Dy2GeSe in C2/c, No. 15 | r²SCAN | plasma energy ħω_p (r2SCAN) 2.01 eV | electrical resistivity of a square nanowire 8 nm wide at 300 K (r2SCAN) 84.2 μΩ cm | ρph(77 K) from Ziman's formula with r2SCAN 5.34 μΩ cm | electron transport lifetime τtr at 300 K (Drude model, r2SCAN) 34.8 fs | r2SCAN relative temperature coefficient of the electron-phonon resistivity, d(ln ρ)/dT, at 300 K 0.361 % per K | resistivity anisotropy ρ_max/ρ_min (r2SCAN) 1.24
MgVSiO4 in P4122 | Boltzmann equation in r²SCAN+U | proportion of κ_lat due to intermode phonon tunnelling at 300 K (Boltzmann transport, r²SCAN+U) 3.00 % | r2SCAN+U BTE mode-averaged phonon linewidth normalized by frequency at 300 K 0.80 %
BaZnP2Se6 in P312, No. 149 | HSE | V/N 29 A^3/atom
ilmenite nickel titanate in R-3, No. 148 | Meep, on r²SCAN with the gap of HSE06 | polarization extinction ratio (PER) of the wire grid at 193 nm 34.8 dB | transmittance of the wire-grid polariser at a wavelength of 193 nm 27 %
ordered Mg0.2Zn0.8O in I4/m, No. 87 | r²SCAN | incompressibility 187 GPa
lead chromate (001) surface in I41/a, No. 88, spin-paired calculation | r²SCAN | IP 7.3 eV
AgAlP2S6 in Pbca | MPB, on r²SCAN with the gap of HSE06 | shortest wavelength with anomalous dispersion in a waveguide 670 nm
ordered SiTe0.5S1.5 in P2221, No. 17 | HSE | calculated direct band gap 2.31 eV | calculated band gap in the presence of spin-orbit coupling 2.28 eV
MnGa2Al2 in Pn-3m, No. 224 | r²SCAN | density 4.72 g/cc | energy relative to competing phases 73 meV/atom | cohesive energy Ec 3.31 eV/atom | total DOS at the Fermi energy 0.25 per eV per atom
CaAl2Si2As2 in R-3m | r²SCAN | calculated energy band gap 0.4 eV
ScTiH3 in P4/nmm, No. 129 | LDA | net spin moment 0.0 Bohr magnetons per atom
WC-type niobium nitride (20-21) surface | r²SCAN | surface energy σ 3.0 J/m^2